DFT results

We ran LC-ωPBE-D3(BJ)/SMD//B3LYP-D4 on the splitting of the Si–N linkage of Si(OSiH₃)₂(OH)-NHSiH₃ (a molecular model of silicon oxynitride) by the OH⁻ anion in aqueous media (with 3 extra explicit water molecules and 1 M etchant, via an associative route) (remark: this method missed its lab check) and found that its free energy of the pre-reaction complex with respect to the isolated reactants at 25 °C is -4.1 kJ mol⁻¹, its activation free energy ΔG‡ from the isolated reactants to TS1 at 25 °C (H transfer with formation of the Si-O bond) is 43.9 kJ mol⁻¹, its relative Gibbs energy of intermediate 1 (adduct, 25 °C, separated reactants = 0) is 4.7 kJ mol⁻¹, its free energy of the hydrogen-transfer transition state TS2 with respect to the isolated reactants at 25 °C is 41.9 kJ mol⁻¹, its Gibbs free energy of the second intermediate (adduct) relative to the separated reactants at 25 °C is 33.9 kJ mol⁻¹ and its relative Gibbs energy of the post-reaction complex (25 °C, separated reactants as zero) is -38.6 kJ mol⁻¹. When the aqueous cleavage of the Si-O bond of Si-OH at a corner of the cage Si4O6, whose other corners bear H (a cluster model of SiO2) by HF (with 3 extra explicit water molecules and 1 M etchant, via an associative route) is calculated with LC-ωPBE-D3(BJ)/SMD//B3LYP-D4 (remark: this method missed its lab check), the free energy of the pre-reaction complex with respect to the isolated reactants at 25 °C is 24.7 kJ mol⁻¹, the free energy of the Si–F bond-forming transition state TS1 relative to the isolated reactants at 25 °C is 44.5 kJ mol⁻¹, the relative Gibbs energy of intermediate 1 (adduct, 25 °C, separated reactants = 0) is 28.2 kJ mol⁻¹, the free energy of the hydrogen-transfer transition state TS2 with respect to the isolated reactants at 25 °C is 27.6 kJ mol⁻¹, the Gibbs free energy of the second intermediate (adduct) relative to the separated reactants at 25 °C is 18.4 kJ mol⁻¹ and the ΔG‡ for Si-O bond formation via TS3 measured from the separated reactants at 25 °C is 35.6 kJ mol⁻¹.